- monoclinic thallium titanium sulfide Tl2TiS3 (space group P21/m): r²SCAN+rVV10 valence band DOS mass 1.1 m0, Nv at room temperature 2.8e+19 cm^-3, VB1–VB2 splitting 0.39 eV
- tetragonal Sr-Pt-Cd compound SrPt2Cd4 (space group P42/mnm): DFT-r2SCAN calculated electronic band gap Eg with SOC included 0.00 eV